DFT results

PBEsol predicts that Y₂Sc₃InN₆ (Cm) (remark: doubtful: it includes the strain energy of another functional's geometry) has an energy relative to the composition-weighted average of Sc₅InN₆ and Y₅InN₆ in their C2/m forms of 40.48 meV/atom.
PBEsol predicts that Y₄ScInN₆ (Cm) (remark: doubtful: it includes the strain energy of another functional's geometry) has an energy relative to the composition-weighted average of Sc₅InN₆ and Y₅InN₆ in their C2/m forms of 27.36 meV/atom.